Formula, Space group, System, Theory, Calculated largest E_g near the Fermi energy [eV], Calculated energy gap between occupied and unoccupied states [eV]
Cd2Zn5S6Se, R3m, "point defect Zn_Cd (q = 0) (next to 4 S), 42-atom cell", HSE06, 1.752, 1.752